Simulation summary

1. Ta2NbC3 (P-3m1), (10-10) surface, 8.2 Å film: DFT-PBEsol E_vac − EF 4.28 eV